Simulation summary

Calculations on CoAg (space group P4/mmm, No. 123) with DFT-PBE (remark: doubtful: the cell and its end members may not have kept one structure) yield an energy of mixing from Ag and Co in the Fm-3m structure of 454.4 meV/atom.

Calculations on a (010) slab of YScInN₃ (space group Imm2, No. 44) (9.4-Å-thick slab) with HSE03 yield a theoretical band gap of 2.16 eV.

With DFT-PBEsol, we obtain for In substituting for Pb (next to 6 S) in Pb3S2Se (space group P-3m1) (1 in 12) a lattice constant a of 4.201 Å, a lattice constant c of 10.30 Å, a mean distance from the doped site to its 6 nearest neighbours of 2.841 Å and a change in volume per atom of -1.357 %.

With DFT-PBE, we obtain for a neutral N interstitial in Al (space group Fm-3m) (27-atom cell) (remark: doubtful: the k-mesh, or the interpolation on it, may be too coarse) a density of states within about 0.4 eV of the Fermi level of 0.382 states/eV per atom.

Calculations on a (100) slab of LaAlO₃ (space group I4/mcm, No. 140) (10.8-Å-thick slab) with DFT-PBE yield an electron affinity of 2.36 eV.

With DFT-PBEsol, we obtain for a (110) slab of Nb₂CN (space group P4/mmm, No. 123) (6.6-Å-thick slab) a density of states within about 0.2 eV of the Fermi level of 0.541 states/eV per atom.

With DFT (LDA), we obtain for Si substituting for Ga (site 1 of 3) in GaAlAs2 (space group P1) (1 in 6) (remark: doubtful) a substitution energy of 1.25 eV.

With DFT-PBEsol, we obtain for a (010)-oriented film of CoFe (thickness ≈ 10 Å, indexed as {110} in the underlying cubic cell, Mn substituted for the outermost Fe) a mean distance to the nearest neighbour of 2.389 Å, a height between the outermost atoms of 8.308 Å and a distance from a replaced site to the nearest atom of the rest of the film of 2.423 Å.

With rigid-ion Morse (force field), we obtain for SnO₂ (space group P4₂/nmc, No. 137) a highest zone-centre vibration of the computed cell of 792.3 cm⁻¹.

Calculations on Ru₅Ni (space group Pmn2₁, No. 31) with DFT-PBE yield a formation energy of 0.07 eV/atom.

With DFT-PBEsol, we obtain for a (110) slab of FeNiB₂ (space group Amm2, No. 38) (4.1-Å-thick slab) a mean distance to the nearest neighbour of 1.880 Å, a distance between the film's outermost nuclei of 2.930 Å and a shortest distance between two atoms of 1.751 Å.

Calculations on P substituting for O (site 3 of 4) in ZnSiO3 (space group Imm2) (1 in 30) with DFT-PBEsol (remark: doubtful) yield a theoretical widest gap near the Fermi level of 0.664 eV.